DFT results

We ran HSE on a Ti–Si defect pair (Ti(Al)–Si(Al)) in wurtzite AlN in P63mc (charge -1, spin 3/2, about C1 symmetry, nucleus: Al with 4 N at 1.84 to 1.95 Å, 2.9 Å from the atom with the most spin) (remark: the isotropic part lacks core polarization) and found that its smallest-magnitude principal component of A(²⁷Al) is -1.08 MHz, its intermediate-magnitude principal value of the ²⁷Al hyperfine tensor is -1.78 MHz and its largest-magnitude principal component of A(²⁷Al) is 6.04 MHz.